Relaxed structures from a DFT study of an ordered monolayer of the carboxylic acid C7H6O2 (R-COOH → RCOO* + ½ H2, R = phenyl) on bare θ-TaN(0001), ending in Ta

They can include metastable forms, forms that only their symmetry keeps from distorting, and reference structures, such as a clean host or a free molecule. Many lattices were held, and may come from another functional. Learned potentials proposed many of the starting structures, and made any amorphous part.

A slab (14 C, 10 H, 18 N, 4 O and 24 Ta atoms), relaxed in rev-vdW-DF2 with the first 18 atoms held:
70
Lattice="-7.6124 4.395 0 -2.5375 -4.395 0 0 0 36" pbc="T T F"
Ta -2.538 -1.465 1
Ta -5.075 0 1
Ta 0 0 1
Ta -7.612 1.465 1
Ta -2.538 1.465 1
Ta -5.075 2.93 1
N -1.692 -2.93 2.44
N -4.229 -1.465 2.44
N -6.767 0 2.44
N -1.692 0 2.44
N -4.229 1.465 2.44
N -6.767 2.93 2.44
Ta -2.538 -1.465 3.88
Ta -5.075 0 3.88
Ta 0 0 3.88
Ta -7.612 1.465 3.88
Ta -2.538 1.465 3.88
Ta -5.075 2.93 3.88
N -1.694 -2.927 5.338
N -4.228 -1.467 5.338
N -6.768 -0.002 5.33
N -1.692 0.001 5.336
N -4.228 1.464 5.34
N -6.768 2.932 5.337
Ta -2.538 -4.391 6.784
Ta -5.069 -2.925 6.788
Ta -2.537 -1.458 6.792
Ta -5.076 -0.006 6.777
Ta -7.618 1.463 6.766
Ta -5.077 2.923 6.781
N -1.696 -2.924 8.231
N -4.222 -1.459 8.22
N -6.788 -0.033 8.225
N -1.684 0.007 8.231
N -4.239 1.46 8.228
N -6.764 2.932 8.226
Ta -5.13 -0.053 9.649
Ta -7.593 1.422 9.64
Ta -2.508 -1.391 9.727
Ta -10.14 -0.002 9.676
Ta -2.561 1.406 9.702
Ta -5.063 2.894 9.693
O -4.297 1.327 11.045
O -1.512 -2.602 11.181
O -7.034 2.967 11.151
O -3.964 -0.954 11.278
C -3.319 0.307 11.545
C -7.764 1.784 11.7
H -5.795 -1.719 12.944
C -2.902 0.531 12.943
C -7.573 1.427 13.092
H -5.563 2.221 13.194
H -2.45 -1.557 13.256
H -9.533 0.509 13.312
C -5.441 -2.581 13.515
C -2.431 -0.559 13.691
C -6.348 1.689 13.731
C -8.582 0.742 13.799
C -4.988 -2.403 14.822
C -1.966 -0.37 14.992
C -6.143 1.291 15.05
C -8.371 0.363 15.123
H -5.003 -1.401 15.256
H -5.183 1.506 15.526
H -1.603 -1.233 15.557
C -1.978 0.905 15.563
H -9.165 -0.163 15.657
C -7.155 0.633 15.756
H -4.155 -3.34 16.583
H -6.994 0.326 16.792

A slab (14 C, 10 H, 18 N, 4 O and 24 Ta atoms), relaxed in rev-vdW-DF2 with the first 18 atoms held:
70
Lattice="-7.6124 4.395 0 -2.5375 -4.395 0 0 0 36" pbc="T T F"
Ta -2.538 -1.465 1
Ta -5.075 0 1
Ta 0 0 1
Ta -7.612 1.465 1
Ta -2.538 1.465 1
Ta -5.075 2.93 1
N -1.692 -2.93 2.44
N -4.229 -1.465 2.44
N -6.767 0 2.44
N -1.692 0 2.44
N -4.229 1.465 2.44
N -6.767 2.93 2.44
Ta -2.538 -1.465 3.88
Ta -5.075 0 3.88
Ta 0 0 3.88
Ta -7.612 1.465 3.88
Ta -2.538 1.465 3.88
Ta -5.075 2.93 3.88
N -1.695 -2.931 5.325
N -4.232 -1.464 5.331
N -6.762 -0.001 5.325
N -1.693 0 5.327
N -4.228 1.464 5.328
N -6.764 2.932 5.322
Ta -2.538 -1.461 6.783
Ta -5.077 0.002 6.792
Ta -7.605 1.463 6.769
Ta -2.543 1.467 6.79
Ta -5.073 2.928 6.778
Ta -7.613 4.392 6.78
N -4.225 -1.45 8.2
N -6.767 -0.003 8.207
N -1.696 -0.008 8.228
N -9.291 1.466 8.184
N -4.263 1.469 8.215
N -6.762 2.913 8.18
Ta -7.638 1.465 9.639
Ta -5.062 -2.903 9.675
Ta -2.525 -1.467 9.698
Ta -5.111 2.917 9.709
Ta -7.596 4.38 9.673
Ta -5.085 0.021 9.776
O -9.249 1.407 10.85
O -4.225 -1.514 10.855
C -1.699 0.056 11.013
O -5.063 2.781 11.751
O -5.299 0.556 11.852
C -5.203 1.691 12.441
C -1.599 0.032 12.48
H -8.736 2.314 12.62
H -4.594 -2.261 12.785
C -1.272 -1.161 13.181
C -4.364 -3.207 13.275
H -8.056 -0.462 13.895
C -5.271 1.785 13.9
H -5.037 -0.34 14.183
C -5.431 3.038 14.515
C -1.193 -1.198 14.57
C -4.269 -3.252 14.663
C -5.173 0.621 14.681
H -8.563 2.251 15.064
H -4.442 -2.339 15.241
C -1.421 -0.047 15.326
C -5.5 3.12 15.903
C -5.227 0.715 16.067
H -8.179 -0.303 16.38
H -1.357 -0.075 16.417
H -5.141 -0.188 16.676
C -5.396 1.962 16.68
H -5.447 2.031 17.769

A slab (14 C, 10 H, 18 N, 4 O and 24 Ta atoms), relaxed in rev-vdW-DF2 with the first 18 atoms held:
70
Lattice="2.5375 7.3251 0 -5.0749 2.93 0 0 0 36" pbc="T T F"
Ta 0 0 1
Ta -2.538 1.465 1
Ta 0 2.93 1
Ta -2.538 4.395 1
Ta 0 5.86 1
Ta -2.538 7.325 1
N -1.692 2.93 2.44
N -4.229 4.395 2.44
N 0.846 4.395 2.44
N -1.692 5.86 2.44
N 0.846 7.325 2.44
N -1.692 8.79 2.44
Ta 0 0 3.88
Ta -2.538 1.465 3.88
Ta 0 2.93 3.88
Ta -2.538 4.395 3.88
Ta 0 5.86 3.88
Ta -2.538 7.325 3.88
N -1.695 2.927 5.327
N -4.229 4.39 5.326
N 0.845 4.398 5.327
N -1.69 5.861 5.326
N 0.845 7.326 5.331
N -1.69 8.792 5.329
Ta -0.001 2.927 6.765
Ta -2.537 4.393 6.776
Ta 0 5.865 6.785
Ta -2.535 7.33 6.776
Ta 2.536 7.321 6.789
Ta -0.001 8.789 6.795
N -1.687 2.923 8.212
N -4.226 4.383 8.194
N 0.841 4.398 8.208
N -1.69 5.874 8.205
N 0.839 7.322 8.249
N -1.686 8.794 8.206
Ta 0.05 2.923 9.656
Ta -2.501 4.4 9.656
Ta -0.074 5.859 9.71
Ta -2.556 7.4 9.713
Ta -2.533 10.246 9.749
Ta -2.507 1.455 9.779
H -1.749 3.856 11.43
C 0.831 4.308 11.387
O 0.374 2.981 11.593
O -2.909 7.451 11.669
O -0.173 0.278 11.758
O -2.082 1.455 11.808
C -1.526 4.965 11.806
C -0.121 5.236 12.054
C -1.048 0.974 12.416
H -3.425 4.932 12.857
C -2.394 5.267 12.907
C 0.308 5.861 13.247
H 1.382 5.911 13.417
C -0.798 1.248 13.832
H -2.144 2.932 13.907
H -4.422 2.585 14.038
C -1.953 5.901 14.051
C -0.596 6.24 14.22
C 0.135 0.474 14.546
C -1.446 2.315 14.473
H -2.673 6.09 14.855
H -0.246 6.706 15.144
C -1.157 2.609 15.803
C -4.691 3.675 15.888
H -1.631 3.471 16.279
H -3.987 3.051 16.442
C -0.254 1.818 16.52
H -0.04 2.042 17.568

A slab (18 N and 24 Ta atoms), relaxed in rev-vdW-DF2 with the first 18 atoms held:
42
Lattice="2.5375 7.3251 0 -5.0749 2.93 0 0 0 36" pbc="T T F"
Ta 0 0 1
Ta -2.538 1.465 1
Ta 0 2.93 1
Ta -2.538 4.395 1
Ta 0 5.86 1
Ta -2.538 7.325 1
N -1.692 2.93 2.44
N -4.229 4.395 2.44
N 0.846 4.395 2.44
N -1.692 5.86 2.44
N 0.846 7.325 2.44
N -1.692 8.79 2.44
Ta 0 0 3.88
Ta -2.538 1.465 3.88
Ta 0 2.93 3.88
Ta -2.538 4.395 3.88
Ta 0 5.86 3.88
Ta -2.538 7.325 3.88
N -1.692 2.93 5.332
N -4.229 4.395 5.332
N 0.846 4.395 5.332
N -1.692 5.86 5.332
N 0.846 7.324 5.332
N -1.692 8.789 5.332
Ta 0 0 6.785
Ta -2.537 1.465 6.784
Ta 0 2.93 6.785
Ta -2.537 4.395 6.785
Ta 0 5.86 6.785
Ta -2.537 7.325 6.785
N -1.691 2.93 8.203
N -4.229 4.396 8.204
N 0.847 4.396 8.204
N -1.691 5.861 8.206
N 0.846 7.326 8.204
N -1.691 8.79 8.205
Ta 0 0 9.672
Ta -2.538 1.465 9.672
Ta 0 2.929 9.673
Ta -2.537 4.395 9.671
Ta 0 5.86 9.673
Ta -2.537 7.325 9.674

A slab (14 C, 10 H, 18 N, 4 O and 24 Ta atoms), relaxed in rev-vdW-DF2 with the first 18 atoms held:
70
Lattice="2.5375 7.3251 0 -5.0749 2.93 0 0 0 36" pbc="T T F"
Ta 0 0 1
Ta -2.538 1.465 1
Ta 0 2.93 1
Ta -2.538 4.395 1
Ta 0 5.86 1
Ta -2.538 7.325 1
N -1.692 2.93 2.44
N -4.229 4.395 2.44
N 0.846 4.395 2.44
N -1.692 5.86 2.44
N 0.846 7.325 2.44
N -1.692 8.79 2.44
Ta 0 0 3.88
Ta -2.538 1.465 3.88
Ta 0 2.93 3.88
Ta -2.538 4.395 3.88
Ta 0 5.86 3.88
Ta -2.538 7.325 3.88
N -1.691 2.929 5.328
N -4.231 4.393 5.326
N 0.844 4.395 5.334
N -1.69 5.862 5.327
N 0.846 7.324 5.331
N -1.691 8.79 5.328
Ta -0.002 2.93 6.783
Ta -2.54 4.393 6.774
Ta 0.004 5.863 6.789
Ta -2.541 7.325 6.782
Ta 0.001 8.789 6.784
Ta -2.537 10.252 6.785
N -1.7 2.933 8.201
N -4.228 4.385 8.204
N 0.84 4.389 8.238
N -1.693 5.874 8.189
N 0.857 7.34 8.221
N -1.68 8.784 8.201
Ta -2.526 4.432 9.624
Ta -0.017 2.857 9.723
Ta -0.024 5.831 9.684
Ta -2.48 7.344 9.681
Ta -0.006 8.771 9.746
Ta -2.529 10.242 9.727
O 1.307 5.06 11.266
C 0.084 4.357 11.547
O 0.309 2.995 11.677
O -0.201 0.247 11.761
O -2.162 1.348 11.82
H -2.661 4.417 12.022
C -1.124 0.868 12.414
C -0.654 4.946 12.714
C -2.05 4.932 12.792
H 1.169 5.454 13.73
C 0.08 5.471 13.783
C -0.941 1.027 13.862
H -3.799 5.504 13.91
C -2.71 5.49 13.886
H -2.32 2.676 14.025
H -2.025 9.689 13.981
C -0.03 0.2 14.541
C -1.633 2.024 14.564
C -1.968 6.042 14.935
C -0.573 6.016 14.89
H 0.015 6.44 15.708
H -2.487 6.494 15.785
C -1.399 2.205 15.926
C -4.919 3.279 15.912
H -4.236 2.61 16.44
H -1.901 3.018 16.455
C -0.517 1.36 16.607
H -0.349 1.493 17.678

A slab (14 C, 10 H, 21 N, 4 O and 28 Ta atoms), relaxed in rev-vdW-DF2 with the first 21 atoms held:
77
Lattice="-10.1499 2.93 0 -2.5375 -4.395 0 0 0 36" pbc="T T F"
Ta -5.075 -2.93 1
Ta -7.612 -1.465 1
Ta -2.538 -1.465 1
Ta -10.15 0 1
Ta -5.075 0 1
Ta 0 0 1
Ta -7.612 1.465 1
N -6.767 -2.93 2.44
N -1.692 -2.93 2.44
N -9.304 -1.465 2.44
N -4.229 -1.465 2.44
N -6.767 0 2.44
N -1.692 0 2.44
N -9.304 1.465 2.44
Ta -5.075 -2.93 3.88
Ta -7.612 -1.465 3.88
Ta -2.538 -1.465 3.88
Ta -10.15 0 3.88
Ta -5.075 0 3.88
Ta 0 0 3.88
Ta -7.612 1.465 3.88
N -6.769 -2.927 5.326
N -9.306 -1.464 5.333
N -4.228 -1.466 5.32
N -11.839 -0.002 5.329
N -6.773 0.001 5.328
N -1.688 -0.003 5.326
N -9.303 1.465 5.335
Ta -5.073 -2.931 6.762
Ta -7.617 -1.461 6.786
Ta -2.536 -1.47 6.772
Ta -10.15 0.001 6.796
Ta -5.081 -0.001 6.764
Ta -7.616 1.467 6.798
Ta -10.144 2.926 6.789
N -6.771 -2.919 8.203
N -1.696 -2.931 8.202
N -9.305 -1.464 8.234
N -4.233 -1.471 8.178
N -6.774 -0.003 8.224
N -1.69 -0.007 8.211
N -9.3 1.458 8.24
Ta -5.085 -2.905 9.643
Ta -5.079 -0.006 9.621
Ta -7.586 -1.489 9.716
Ta -2.552 -1.439 9.709
Ta -10.148 -0.036 9.743
Ta -7.597 1.458 9.749
Ta -2.574 -4.33 9.766
C -6.652 -3.147 11.433
C -1.84 0.021 11.437
H -4.647 0.207 11.602
O -2.388 -1.24 11.68
O -0.464 0.101 11.706
O -9.931 0.224 11.745
O -8.072 1.464 11.778
C -5.211 -3.222 11.909
C -7.445 -2.077 12.106
H -8.53 -2.215 12.17
C -9.089 0.963 12.394
C -4.724 -2.34 12.88
C -6.855 -1.236 13.055
H -3.692 -2.48 13.204
C -5.511 -1.328 13.427
H -7.493 -0.525 13.583
H -11.303 0.398 13.771
C -9.307 1.219 13.814
H -9.908 -2.263 14.128
H -5.098 -0.659 14.185
C -10.538 0.866 14.395
C -8.315 1.842 14.593
C -10.769 1.14 15.74
C -8.549 2.092 15.942
H -1.58 -2.056 16.188
H -10.315 -1.819 16.545
C -9.777 1.749 16.516
H -9.963 1.96 17.572

A slab (14 C, 10 H, 21 N, 4 O and 28 Ta atoms), relaxed in rev-vdW-DF2 with the first 21 atoms held:
77
Lattice="-10.1499 2.93 0 -2.5375 -4.395 0 0 0 36" pbc="T T F"
Ta -5.075 -2.93 1
Ta -7.612 -1.465 1
Ta -2.538 -1.465 1
Ta -10.15 0 1
Ta -5.075 0 1
Ta 0 0 1
Ta -7.612 1.465 1
N -6.767 -2.93 2.44
N -1.692 -2.93 2.44
N -9.304 -1.465 2.44
N -4.229 -1.465 2.44
N -6.767 0 2.44
N -1.692 0 2.44
N -9.304 1.465 2.44
Ta -5.075 -2.93 3.88
Ta -7.612 -1.465 3.88
Ta -2.538 -1.465 3.88
Ta -10.15 0 3.88
Ta -5.075 0 3.88
Ta 0 0 3.88
Ta -7.612 1.465 3.88
N -6.765 -2.932 5.332
N -1.696 -2.928 5.321
N -9.301 -1.465 5.32
N -4.23 -1.465 5.333
N -6.761 -0.003 5.326
N -1.698 0.002 5.329
N -9.304 1.464 5.319
Ta -5.077 -2.928 6.803
Ta -7.607 -1.467 6.784
Ta -2.543 -1.463 6.789
Ta -10.152 -0.001 6.763
Ta -5.072 0 6.801
Ta -0.006 0.001 6.769
Ta -7.608 1.46 6.768
N -6.768 -2.927 8.245
N -1.707 -2.935 8.193
N -9.308 -1.468 8.179
N -4.219 -1.469 8.245
N -6.775 0.001 8.202
N -1.696 0.002 8.221
N -9.3 1.455 8.18
Ta -10.164 -0.003 9.646
Ta -0.023 -0.033 9.635
Ta -2.492 -1.513 9.716
Ta -7.655 -1.409 9.736
Ta -7.616 1.529 9.705
Ta -5.05 -2.909 9.771
Ta -5.031 0.009 9.755
C -8.48 0.136 11.474
C -10.727 1.408 11.487
O -7.777 -1.037 11.707
O -4.834 0.36 11.729
O -7.718 1.282 11.666
H -10.164 2.417 11.663
O -5.479 -2.854 11.84
C -9.893 0.224 11.932
C -1.916 -1.49 12.112
H -2.442 -0.534 12.12
C -3.99 1.056 12.425
C -10.371 -0.664 12.914
C -2.34 -2.457 13.019
H -9.685 -1.438 13.262
H -3.345 -2.362 13.43
C -11.656 -0.571 13.438
H -6.253 0.377 13.649
C -6.834 -3.115 13.835
H -11.999 -1.291 14.185
H -4.982 -2.106 14.305
C -5.552 0.867 14.328
C -5.932 -2.467 14.695
C -5.889 1.111 15.656
C -6.267 -2.256 16.029
H -6.867 0.799 16.027
C -7.516 -2.657 16.513
H -5.558 -1.752 16.689
H -7.781 -2.477 17.557

A slab (7 C, 5 H, 12 N, 2 O and 16 Ta atoms), relaxed in rev-vdW-DF2 with the first 12 atoms held:
42
Lattice="5.0749 2.93 0 -5.0749 2.93 0 0 0 36" pbc="T T F"
Ta 0 0 1
Ta -2.538 1.465 1
Ta 2.537 1.465 1
Ta 0 2.93 1
N 0.846 1.465 2.44
N -1.692 2.93 2.44
N 3.383 2.93 2.44
N 0.846 4.395 2.44
Ta 0 0 3.88
Ta -2.538 1.465 3.88
Ta 2.537 1.465 3.88
Ta 0 2.93 3.88
N 0.845 1.464 5.339
N -1.69 2.931 5.342
N 3.384 2.929 5.34
N 0.844 4.395 5.337
Ta 0.001 0.001 6.786
Ta 0.003 2.93 6.786
Ta -2.535 4.395 6.783
Ta 2.533 4.394 6.777
N 0.87 1.46 8.228
N -1.696 2.93 8.226
N 3.373 2.922 8.237
N 0.836 4.404 8.221
Ta 2.464 4.379 9.636
Ta 0.021 0.042 9.682
Ta 0.013 2.892 9.681
Ta -2.512 4.36 9.69
O -1.675 2.745 11.082
O 3.588 3.298 11.189
C -0.767 1.626 11.454
C -0.256 1.742 12.836
H -4.361 2.732 12.757
H -1.082 3.711 13.204
C 0.536 0.703 13.355
C -0.468 2.9 13.6
C 1.111 0.826 14.618
C 0.112 3.014 14.865
H -3.34 2.947 15.004
C 0.904 1.983 15.376
H -0.059 3.92 15.451
H 1.363 2.081 16.362

A slab (7 C, 5 H, 12 N, 2 O and 16 Ta atoms), relaxed in rev-vdW-DF2 with the first 12 atoms held:
42
Lattice="5.0749 2.93 0 -5.0749 2.93 0 0 0 36" pbc="T T F"
Ta 0 0 1
Ta -2.538 1.465 1
Ta 2.537 1.465 1
Ta 0 2.93 1
N 0.846 1.465 2.44
N -1.692 2.93 2.44
N 3.383 2.93 2.44
N 0.846 4.395 2.44
Ta 0 0 3.88
Ta -2.538 1.465 3.88
Ta 2.537 1.465 3.88
Ta 0 2.93 3.88
N 0.847 1.466 5.337
N -1.692 2.931 5.339
N 3.382 2.93 5.34
N 0.846 4.393 5.342
Ta 0.001 0.005 6.777
Ta -0.001 2.927 6.786
Ta -2.537 4.394 6.787
Ta 2.536 4.393 6.783
N 0.858 1.468 8.221
N -1.708 2.912 8.227
N 3.381 2.943 8.237
N 0.847 4.399 8.226
Ta 0.022 0.071 9.637
Ta -0.039 2.937 9.681
Ta -2.512 4.356 9.683
Ta 2.493 4.392 9.689
O 0.681 4.473 11.081
O 3.602 2.562 11.193
C -0.742 4.242 11.455
C -0.894 3.739 12.837
H -3.06 3.866 12.758
H 1.224 3.473 13.204
C -2.19 3.569 13.355
C 0.215 3.342 13.599
C -2.37 3.002 14.615
C 0.025 2.778 14.862
H -3.383 2.862 15.001
H 0.895 2.473 15.447
C -1.264 2.601 15.371
H -1.408 2.15 16.355

A slab (7 C, 5 H, 12 N, 2 O and 16 Ta atoms), relaxed in rev-vdW-DF2 with the first 12 atoms held:
42
Lattice="-5.0749 2.93 0 -2.5375 -4.395 0 0 0 36" pbc="T T F"
Ta -2.538 -1.465 1
Ta -5.075 0 1
Ta 0 0 1
Ta -2.538 1.465 1
N -1.692 -2.93 2.44
N -4.229 -1.465 2.44
N -1.692 0 2.44
N -4.229 1.465 2.44
Ta -2.538 -1.465 3.88
Ta -5.075 0 3.88
Ta 0 0 3.88
Ta -2.538 1.465 3.88
N -1.695 -2.929 5.342
N -4.228 -1.469 5.343
N -1.691 0.001 5.34
N -4.229 1.467 5.339
Ta -2.535 -1.464 6.786
Ta -5.077 0.001 6.772
Ta -0.002 0.001 6.787
Ta -2.537 1.459 6.785
N -1.692 -2.918 8.236
N -4.223 -1.455 8.226
N -1.693 -0.018 8.238
N -4.231 1.474 8.21
Ta -5.08 0.045 9.622
Ta -5.082 -2.913 9.676
Ta -2.561 -1.426 9.703
Ta -5.07 2.884 9.691
O -4.382 -1.38 11.068
O -6.549 -0.413 11.208
C -5.799 -1.646 11.457
H -0.485 -0.694 12.735
C -5.929 -2.196 12.823
H -3.802 -2.38 13.189
C -4.681 1.947 13.324
C -4.806 -2.577 13.572
C -4.841 1.301 14.547
C -2.439 1.178 14.801
H -5.847 1.089 14.917
C -3.721 0.909 15.288
H -1.559 0.881 15.377
H -3.849 0.39 16.24

A slab (7 C, 5 H, 12 N, 2 O and 16 Ta atoms), relaxed in rev-vdW-DF2 with the first 12 atoms held:
42
Lattice="-5.0749 2.93 0 -2.5375 -4.395 0 0 0 36" pbc="T T F"
Ta -2.538 -1.465 1
Ta -5.075 0 1
Ta 0 0 1
Ta -2.538 1.465 1
N -1.692 -2.93 2.44
N -4.229 -1.465 2.44
N -1.692 0 2.44
N -4.229 1.465 2.44
Ta -2.538 -1.465 3.88
Ta -5.075 0 3.88
Ta 0 0 3.88
Ta -2.538 1.465 3.88
N -1.691 -2.929 5.331
N -4.229 -1.465 5.333
N -1.692 -0.002 5.329
N -4.23 1.465 5.326
Ta -2.539 -4.393 6.776
Ta -2.536 -1.464 6.788
Ta -5.076 -0.002 6.785
Ta -2.538 1.463 6.776
N -4.235 -1.465 8.231
N -6.755 0.006 8.21
N -1.684 -0.001 8.2
N -4.244 1.465 8.203
Ta -5.106 0.006 9.704
Ta -2.563 1.466 9.689
Ta -5.049 2.899 9.657
Ta -2.525 -1.448 9.767
C -4.26 -1.606 11.466
O -4.66 -2.965 11.628
O -2.896 -1.425 11.7
H -4.384 2.458 11.809
C -5.15 -0.737 12.306
C -6.531 -1.049 12.375
C -4.604 0.178 13.221
H -3.54 0.411 13.152
H -3.302 -3.704 13.442
C -2.247 -3.435 13.388
C -5.409 0.724 14.222
C -1.682 -2.561 14.318
H -4.971 1.418 14.944
H -2.302 -2.15 15.118
